Calculated properties

RPBE on r²SCAN geometries run on zirconium boride [P6/mmm, #191], Cu in solid solution, rich limits from the elemental reference phases or the onset of spontaneous vacancy formation, neglecting secondary compound phases (remark: the same calculation in r2SCAN missed its lab check; may not be converged with the cell's size; this route is in doubt) finished: Q (V_Zr mechanism, equilibrium, Zr-rich, from the most stable site) = 12.84 eV, activation energy for Zr-vacancy-mediated diffusion at equilibrium under B-rich conditions, referenced to the most stable site = 6.17 eV